Computed values

| crystal | symmetry | case | theory | remark | result |
|---|---|---|---|---|---|
| α-germanium(II) telluride | R3m, No. 160 | N interstitial | HSE06 + a hydrogenic model with r2SCAN's band mass | a lower state may be missing; spin-orbit coupling matters here, and is left out; this method missed its lab check | (0/-) acceptor level above the valence band 0.00 eV; (0/-) acceptor level below the conduction band 0.72 eV |
| cadmoselite (cadmium(II) selenide) | - | Cd-site La | HSE06 + a hydrogenic model with r2SCAN's band mass | spin-orbit coupling matters here, and is left out; less sure for a partly filled d or f shell; this method missed its lab check | (+/0) donor level above the valence band 1.57 eV; (+/0) donor level below the conduction band 0.02 eV |